Calculated properties

PBE+U run on Mn5Na7O12 in C2 finished: volume = 11.1 Å³/atom
DFT (PBE) run on Ga2InN3 in P6_3mc, -0.5% biaxial strain in the (0001) plane finished: mean electron mass = 0.08 m_e
PBE+D3(BJ) run on MoWS3Se in Cm, -1% biaxial strain in the (100) plane finished: hole mass (harmonic mean over directions) = 0.803 m_e, energy relative to the unstrained cell = 3.302 meV/atom, mean in-plane stress, positive in tension = -2.853 GPa
DFT (PBE) run on RuPt5Ge2Si in Pm, +1% biaxial strain in the (100) plane finished: volume = 15.5 Å³/atom
rev-vdW-DF2 run on K2GeO3 in C2/c (remark: doubtful: it includes the strain energy of another functional's geometry) finished: energy of formation = -1.74 eV/atom
Tersoff (force field) run on 2H-Si0.5Ge0.5, +2.4% uniaxial strain along [11-20], other dimensions held finished: lowest optical phonon at the zone centre (negative if imaginary) = 123.2 cm⁻¹
MACE-MPA-0 (machine-learned potential) run on GaTlSe2 in I222 finished: energy of formation = -0.35 eV/atom
DFT (r2SCAN) run on HfZrPb2O6 in R3m, -0.8% uniaxial strain along [0001] finished: lattice constant a = 5.879 Å, lattice constant c = 14.46 Å, density = 8.981 g/cm³, mean distance to the nearest neighbour = 2.111 Å, mean transverse strain = 0.191 %
DFT (PBEsol) run on Cu5Li3O4 in C2, on the lattice of In3Cu5O4 (remark: doubtful: a control may not isolate what it is meant to, or may not be quite as described) finished: mean electron mass = 1.72 m_e
DFT (LDA) run on Li2InSn in Fm-3m, at 2 GPa (remark: doubtful) finished: density of states within about 0.2 eV of the Fermi level = 0.261 states/eV per atom, mean Fermi velocity = 11.67 10⁵ m/s
DFT (LDA) run on Sc3B5As8 in Pm, on the lattice of Al3B5As8 finished: calculated band gap = 0.00 eV
MACE-MPA-0 (machine-learned potential) run on PdPt2IrSi4 in Pm, +3% uniaxial strain along [001] finished: energy relative to the unstrained cell = 7.151 meV/atom, uniaxial stress, positive in tension = 5.114 GPa
DFT (LDA) run on Sr3Si2As4 in C2/c (remark: doubtful: it includes the strain energy of another functional's geometry) finished: energy of formation = -0.85 eV/atom
EAM (force field) run on Co2AgPd in P-6m2, -1.6% uniaxial strain along [1-100] finished: volume = 13.7 Å³/atom
DFT (r2SCAN) run on In5GaAs6 in Cm, +2.4% biaxial strain in the (001) plane finished: longest distance from In to its first shell of neighbours = 2.704 Å, strain normal to the (001) plane = -1.308 %
PET-OMAD-S (machine-learned potential) run on GaB4N3P2 in R3m, +3% biaxial strain in the (0001) plane finished: energy relative to the unstrained cell = 21.21 meV/atom, mean in-plane stress, positive in tension = 11.52 GPa
DFT (PBEsol) run on CoVSi in F-43m finished: energy of formation = -0.60 eV/atom
GLLB-SC run on Cd2MgSeTe2 in P3m1, -1.6% uniaxial strain along [1-100] finished: calculated smallest direct gap = 1.865 eV
B3LYP run on TiSiO4 in Cmmm finished: calculated band gap = 2.99 eV
hybrid DFT (HSE06) run on Cd4Mg2Se3Te3 in P3m1 finished: calculated smallest direct gap = 1.453 eV
WC run on rock-salt SnP in Fm-3m finished: volume = 21.1 Å³/atom
DFT (PBEsol) run on Ni2Fe in I4/mmm, +2.4% biaxial strain in the (001) plane finished: lattice constant a = 2.531 Å, lattice constant c = 10.16 Å, density = 8.837 g/cm³, mean distance to the nearest neighbour = 2.461 Å, shortest distance from Fe to its first shell of neighbours = 2.461 Å, longest distance from Fe to its first shell of neighbours = 2.531 Å; vs observed: unstrained Ni2Fe (awaruite, Pm-3m): density 8.1 g/cm³ (natural mineral, specific gravity, minor Co, S and SiO2)
PBE0 run on SrCa2F6 in I4/mmm, +1% biaxial strain in the (001) plane finished: calculated smallest direct gap = 9.764 eV
PBE+U run on Rb6Co2O5 in P42/mnm finished: net moment = 0.00 μB/atom